Within PBEsol, Zn diffusion along the (20-21)[1-210] symmetric tilt grain boundary in hcp Ru (remark: the same calculation in r2SCAN missed its lab check) is found to have an E_segr vs the solute in its ground-state site in bulk Ru (<0 = bound) of -0.74 eV.